With PBE, we obtain for 1T-hafnium diselenide (+1.2% shear deformation between [11-20] and [0001]) (remark: doubtful: the gap is so narrow that the bands may be inverted) a conduction-band effective mass of 0.39 m_0.